DFT results

Formula; Symmetry; System; Functional; Remark; Result
diamond cubic Si; Fd-3m; Bi on Si's site next to Se on Si's site, net spin 0 μB at charge +1 and 1 μB at charge 0; HSE06 hybrid DFT; "it has rearranged away from the named sites; from an extrapolated curve; such barriers missed their lab check, and real ones can be far lower"; classical capture barrier from the configuration-coordinate curves (electron capture at charge +1) 0.05 eV
hydroxylated monoclinic (-111) HfO2 with surface densities of 2.3 × 10¹⁴ cm⁻² terminal OH, 2.3 × 10¹⁴ cm⁻² bridging OH and 2.3 × 10¹⁴ cm⁻² H2O; -; C atom (bonded to O and 2 C, and to O of the surface) of intact adsorbed hexafluoroacetylacetone (enol), surface coverage 0.76 nm⁻²; r2SCAN ΔSCF on r2SCAN+rVV10 geometries; "its lab check passed, but had no case like this; at best metastable, as a reacted form is lower; a bond of the surface opens"; core-level C 1s binding energy (from the vacuum level of the adsorbate-free surface, calibrated to one measured line) 293.42 eV